Simulation summary

tetragonal O$_{3}$PbTi [No. 99] by LAK (remark: doubtful: it includes the strain energy of another functional's geometry) => energy difference ΔE with respect to the Pm$\bar{3}$m phase -27.06 meV per atom
rhombohedral PbZrO3 [R3m] by LDA => energy difference ΔE with respect to the Pm$\bar{3}$m phase -34.86 meV per atom